First-principles data

r2SCAN molecular dynamics run on fluorinated wurtzite ZnO(0001), with 5.6 bridging F per nm², recoil ejection of O from the surface, kick along the outward normal to the O atom, which has 4 O-Zn bonds to the surface and lies 1.69 Å below the highest atom, 1.08 nm² cell at 0 K, one trajectory after a recoil of 8.959 eV finished: magnetisation integrated within the O's atomic spheres at t = 5.26 fs = 0.00 Bohr magnetons, magnetisation integrated within the O's atomic spheres at t = 10.82 fs = 0.00 Bohr magnetons, magnetisation integrated within the O's atomic spheres at t = 15.9 fs = 0.00 Bohr magnetons, magnetisation integrated within the O's atomic spheres at t = 23.02 fs = 0.48 Bohr magnetons, magnetisation integrated within the O's atomic spheres at t = 32.09 fs = 0.57 Bohr magnetons, magnetisation integrated within the O's atomic spheres at t = 43.14 fs = 1.25 Bohr magnetons